When LaMgCu2Ga2 (space group #164) is calculated with DFT (r2SCAN), the volume-specific absorption cross-section σ_abs/V of a small sphere in H₂O (400–700 nm) is 19 μm²/μm³ and the volume-specific absorption cross-section σ_abs/V of a small sphere in H₂O (700–1350 nm) is 6.0 μm²/μm³.

We ran DFT (r2SCAN) on FeCuAl2 (space group #225) and found that its volume-specific absorption cross-section σ_abs/V of a small sphere in H₂O (400–700 nm) is 16 μm²/μm³ and its volume-specific absorption cross-section σ_abs/V of a small sphere in H₂O (700–1350 nm) is 4.9 μm²/μm³.

When Hf4NiAuP2 (space group #6) is calculated with DFT (r2SCAN), the volume-specific absorption cross-section σ_abs/V of a small sphere in H₂O (400–700 nm) is 13 μm²/μm³ and the volume-specific absorption cross-section σ_abs/V of a small sphere in H₂O (700–1350 nm) is 6.8 μm²/μm³.

When Sc2NiPt3Ga2 (space group #156) is calculated with DFT (r2SCAN), the volume-specific absorption cross-section σ_abs/V of a small sphere in H₂O (400–700 nm) is 17 μm²/μm³ and the volume-specific absorption cross-section σ_abs/V of a small sphere in H₂O (700–1350 nm) is 6.1 μm²/μm³.

When La3Au2Zn (space group #123) is calculated with DFT (r2SCAN), the volume-specific absorption cross-section σ_abs/V of a small sphere in H₂O (400–700 nm) is 28 μm²/μm³ and the volume-specific absorption cross-section σ_abs/V of a small sphere in H₂O (700–1350 nm) is 5.9 μm²/μm³.

We ran DFT (r2SCAN) on Hf10NiSnSb4 (space group #97) and found that its volume-specific absorption cross-section σ_abs/V of a small sphere in H₂O (400–700 nm) is 17 μm²/μm³ and its volume-specific absorption cross-section σ_abs/V of a small sphere in H₂O (700–1350 nm) is 5.4 μm²/μm³.

When Mg8In3 (space group C2/m) is calculated with DFT (r2SCAN), the volume-specific absorption cross-section σ_abs/V of a small sphere in H₂O (400–700 nm) is 5.4 μm²/μm³ and the volume-specific absorption cross-section σ_abs/V of a small sphere in H₂O (700–1350 nm) is 1.7 μm²/μm³.

When Ca2YPd2 (space group #127) is calculated with DFT (r2SCAN), the volume-specific absorption cross-section σ_abs/V of a small sphere in H₂O (400–700 nm) is 25 μm²/μm³ and the volume-specific absorption cross-section σ_abs/V of a small sphere in H₂O (700–1350 nm) is 6.4 μm²/μm³.

When CaHf2Rh3 (space group #123) is calculated with DFT (r2SCAN), the volume-specific absorption cross-section σ_abs/V of a small sphere in H₂O (400–700 nm) is 20 μm²/μm³ and the volume-specific absorption cross-section σ_abs/V of a small sphere in H₂O (700–1350 nm) is 6.9 μm²/μm³.

We ran DFT (r2SCAN) on MoNi2Pd (space group #123) and found that its volume-specific absorption cross-section σ_abs/V of a small sphere in H₂O (400–700 nm) is 10 μm²/μm³ and its volume-specific absorption cross-section σ_abs/V of a small sphere in H₂O (700–1350 nm) is 3.2 μm²/μm³.

We ran DFT (r2SCAN) on HfNi4P2 (space group P42/mnm) and found that its volume-specific absorption cross-section σ_abs/V of a small sphere in H₂O (400–700 nm) is 18 μm²/μm³ and its volume-specific absorption cross-section σ_abs/V of a small sphere in H₂O (700–1350 nm) is 6.3 μm²/μm³.

When NaAc4Co3O12 (space group #204) is calculated with r2SCAN+U, the volume-specific absorption cross-section σ_abs/V of a small sphere in H₂O (400–700 nm) is 9.0 μm²/μm³ and the volume-specific absorption cross-section σ_abs/V of a small sphere in H₂O (700–1350 nm) is 12 μm²/μm³.

When GaBi2 (space group #191) is calculated with r2SCAN+rVV10, the volume-specific absorption cross-section σ_abs/V of a small sphere in H₂O (400–700 nm) is 11 μm²/μm³ and the volume-specific absorption cross-section σ_abs/V of a small sphere in H₂O (700–1350 nm) is 2.3 μm²/μm³.

We ran DFT (r2SCAN) on CaAu4Zn2 (space group #139) and found that its volume-specific absorption cross-section σ_abs/V of a small sphere in H₂O (400–700 nm) is 20 μm²/μm³ and its volume-specific absorption cross-section σ_abs/V of a small sphere in H₂O (700–1350 nm) is 4.3 μm²/μm³.

We ran DFT (r2SCAN) on La6MgCo2 (space group #12) and found that its volume-specific absorption cross-section σ_abs/V of a small sphere in H₂O (400–700 nm) is 16 μm²/μm³ and its volume-specific absorption cross-section σ_abs/V of a small sphere in H₂O (700–1350 nm) is 4.5 μm²/μm³.

We ran DFT (r2SCAN) on Hf8C4N3 (space group #12) and found that its volume-specific absorption cross-section σ_abs/V of a small sphere in H₂O (400–700 nm) is 21 μm²/μm³ and its volume-specific absorption cross-section σ_abs/V of a small sphere in H₂O (700–1350 nm) is 7.5 μm²/μm³.

We ran DFT (r2SCAN) on V3RuIr2 (space group P4/mmm) and found that its volume-specific absorption cross-section σ_abs/V of a small sphere in H₂O (400–700 nm) is 7.5 μm²/μm³ and its volume-specific absorption cross-section σ_abs/V of a small sphere in H₂O (700–1350 nm) is 3.6 μm²/μm³.

When CaIrSi2 (space group #63) is calculated with DFT (r2SCAN), the volume-specific absorption cross-section σ_abs/V of a small sphere in H₂O (400–700 nm) is 22 μm²/μm³ and the volume-specific absorption cross-section σ_abs/V of a small sphere in H₂O (700–1350 nm) is 8.0 μm²/μm³.

When La2IrSi (space group Amm2) is calculated with DFT (r2SCAN), the volume-specific absorption cross-section σ_abs/V of a small sphere in H₂O (400–700 nm) is 16 μm²/μm³ and the volume-specific absorption cross-section σ_abs/V of a small sphere in H₂O (700–1350 nm) is 5.8 μm²/μm³.

We ran DFT (r2SCAN) on Sc6PtAs2Se3 (space group C2/m) and found that its volume-specific absorption cross-section σ_abs/V of a small sphere in H₂O (400–700 nm) is 14 μm²/μm³ and its volume-specific absorption cross-section σ_abs/V of a small sphere in H₂O (700–1350 nm) is 12 μm²/μm³.

When Sc4VRu5 (space group P4/mmm) is calculated with DFT (r2SCAN), the volume-specific absorption cross-section σ_abs/V of a small sphere in H₂O (400–700 nm) is 12 μm²/μm³ and the volume-specific absorption cross-section σ_abs/V of a small sphere in H₂O (700–1350 nm) is 5.9 μm²/μm³.

We ran DFT (r2SCAN) on MgCo2Ge2 (space group #139) and found that its volume-specific absorption cross-section σ_abs/V of a small sphere in H₂O (400–700 nm) is 16 μm²/μm³ and its volume-specific absorption cross-section σ_abs/V of a small sphere in H₂O (700–1350 nm) is 5.4 μm²/μm³.

When YAgIn (space group #62) is calculated with DFT (r2SCAN), the volume-specific absorption cross-section σ_abs/V of a small sphere in H₂O (400–700 nm) is 23 μm²/μm³ and the volume-specific absorption cross-section σ_abs/V of a small sphere in H₂O (700–1350 nm) is 6.8 μm²/μm³.

When Sc2Rh3Si5 (space group Ibam) is calculated with DFT (r2SCAN), the volume-specific absorption cross-section σ_abs/V of a small sphere in H₂O (400–700 nm) is 13 μm²/μm³ and the volume-specific absorption cross-section σ_abs/V of a small sphere in H₂O (700–1350 nm) is 6.9 μm²/μm³.

When CaCo (space group #166) is calculated with r2SCAN+rVV10, the volume-specific absorption cross-section σ_abs/V of a small sphere in H₂O (400–700 nm) is 25 μm²/μm³ and the volume-specific absorption cross-section σ_abs/V of a small sphere in H₂O (700–1350 nm) is 8.1 μm²/μm³.

When Ag12ZnSn3 (space group #123) is calculated with DFT (r2SCAN), the volume-specific absorption cross-section σ_abs/V of a small sphere in H₂O (400–700 nm) is 21 μm²/μm³ and the volume-specific absorption cross-section σ_abs/V of a small sphere in H₂O (700–1350 nm) is 1.7 μm²/μm³.

When Sr2Au3Zn4Al (space group P-4m2) is calculated with DFT (r2SCAN), the volume-specific absorption cross-section σ_abs/V of a small sphere in H₂O (400–700 nm) is 23 μm²/μm³ and the volume-specific absorption cross-section σ_abs/V of a small sphere in H₂O (700–1350 nm) is 4.4 μm²/μm³.

We ran DFT (r2SCAN) on ZrTi4In3 (space group #123) and found that its volume-specific absorption cross-section σ_abs/V of a small sphere in H₂O (400–700 nm) is 16 μm²/μm³ and its volume-specific absorption cross-section σ_abs/V of a small sphere in H₂O (700–1350 nm) is 5.0 μm²/μm³.

When Pd2RuTe2 (space group #72) is calculated with DFT (r2SCAN), the volume-specific absorption cross-section σ_abs/V of a small sphere in H₂O (400–700 nm) is 14 μm²/μm³ and the volume-specific absorption cross-section σ_abs/V of a small sphere in H₂O (700–1350 nm) is 5.0 μm²/μm³.

We ran DFT (r2SCAN) on CuSb2 (space group #58) and found that its volume-specific absorption cross-section σ_abs/V of a small sphere in H₂O (400–700 nm) is 12 μm²/μm³ and its volume-specific absorption cross-section σ_abs/V of a small sphere in H₂O (700–1350 nm) is 2.9 μm²/μm³.

We ran DFT (r2SCAN) on Y2PdGa2 (space group #127) and found that its volume-specific absorption cross-section σ_abs/V of a small sphere in H₂O (400–700 nm) is 20 μm²/μm³ and its volume-specific absorption cross-section σ_abs/V of a small sphere in H₂O (700–1350 nm) is 6.5 μm²/μm³.

We ran DFT (r2SCAN) on IrGa3 (space group Imm2) and found that its volume-specific absorption cross-section σ_abs/V of a small sphere in H₂O (400–700 nm) is 7.1 μm²/μm³ and its volume-specific absorption cross-section σ_abs/V of a small sphere in H₂O (700–1350 nm) is 1.7 μm²/μm³.